hydrogenation of the surface acac ligand to Hacac* by H₂O*, leaving OH*, on Mo(111), Hacac: acetylacetone (enol), acac: acetylacetonate by harmonic transition-state theory on r²SCAN+rVV10//rev-vdW-DF2 (remark: the same calculation in rev-vdW-DF2 missed its lab check on barriers) → log10 of the forward rate constant in s⁻¹ (200 °C, per site at unit coverages) 10.7, log10 of the forward rate constant in s⁻¹ (300 °C, per site at unit coverages) 10.9, log10 of the forward rate constant in s⁻¹ (400 °C, per site at unit coverages) 11.1, log10 of the backward rate constant in s⁻¹ (300 °C, per site at unit coverages) 11.7
the reaction Ru(tmm)(CO)3* → Ru(tmm)(CO)2* + CO* on Ru(0001), tmm: trimethylenemethane by harmonic transition-state theory on rev-vdW-DF2 (remark: this method missed its lab check on barriers; the saddle is mainly another motion than the bond's breaking) → log10 of the forward rate constant in s⁻¹ (200 °C) 9.1, log10 of the forward rate constant in s⁻¹ (300 °C) 9.7, log10 of the forward rate constant in s⁻¹ (400 °C) 10.1, log10 of the backward rate constant in s⁻¹ (300 °C, per site at unit coverages) 2.3, log10 of the reaction probability per collision from the gas (300 °C) 0.0